Crystal & System & Theory & Remark & Arrhenius E$_{a}$ of the reaction from the adsorbed state at 250 °C [eV] & log10(k/s⁻¹) from the adsorbed state at 250 °C & log10(k_−1/s⁻¹) for the reverse step at 250 °C & log10 of the forward turnover frequency in s⁻¹ at 250 °C, neglecting the reverse reaction \\
\hline
amorphous HfO$_{2}$ with 6.7 OH/nm² & reaction HfCl4 → HfCl3* + Cl* at a full inhibitor layer of 1,2,4-triazole (bound by triazole + OH* → C2H2N3* + H2O; 4.2 per nm²), less one molecule per cell,, in-plane cell area 1.19 nm², pressure of the gas 10 Pa & transition-state theory on ωB97M-V//r2SCAN+rVV10 & not checked against measurements; an unconfirmed saddle; one patch of a glass that a learned potential made; with estimated vibrations & 1.07 & 2.4 & 1.3 & 2.4 \\